First-principles data

| Crystal | System | Functional | Remark | Energy of the final state relative to the neutral dangling bond alone and HCl in the gas [eV] |
|---|---|---|---|---|
| As_2O≡Ga• defect near the interface of Al₂O₃ on cation-ended In₀.₅Ga₀.₅As(001) | 0.5 Å into the In0.5Ga0.5As from interface 2, the lower cation-terminated (001) face of In0.5Ga0.5As against Al2O3, total charge 0, reaction: Ga• + HCl → Ga-Cl + H | HSE06 hybrid DFT | one path at one site in one model; the dangling bond's spin starts on another atom; the released atom ends up bonded, not free; the products have a lower arrangement; not checked against measurements | -0.80 |
| a Ga dangling bond (backed by three N) near the interface of SiO2 on the polar faces of GaN | 0.7 Å into the GaN from interface 1, the Ga face, (0001), of GaN against SiO2, total charge 0, reaction: among the atoms of Ga• + HCl, a step that breaks O-H and forms Ga-Cl | LC-ωPBE | one path at one site in one model; an end point may not be fully relaxed; the end is hardly a minimum; the products have a lower arrangement; not checked against measurements | 0.76 |